{"formula": "C₄H₃Cl₂NS", "sg": "P2₁/c", "case": "at 1.5 GPa", "xc": "HSE06+D3(BJ)", "CBM effective mass [m_0]": 1.48}
{"formula": "Y₂H₂FBr₃", "sg": "P3m1", "xc": "LDA", "directionally averaged hole effective mass (harmonic mean) [m_0]": 1.661}
{"formula": "Pd₂Rh₂SbAs", "sg": "P4mm", "case": "+1% uniaxial strain along [110]", "xc": "r²SCAN+SOC", "theoretical band gap E_g [eV]": 0.0}
{"formula": "Cr₂TaB₄", "sg": "Immm", "xc": "r2SCAN", "mean atomic volume [Å³/atom]": 9}